Simulation summary

| compound | space group | theory | result |
|---|---|---|---|
| Ba₂BiCuO₆ | I4/mmm | r²SCAN | DOS at EF with SOC 0.05 per eV per atom |
| Ti₃W(PO₄)₆ | R3 | r²SCAN | C11 145 GPa; C12 19.6 GPa; C13 47.8 GPa; C33 69.4 GPa; C44 50.1 GPa; C14 -9.4 GPa |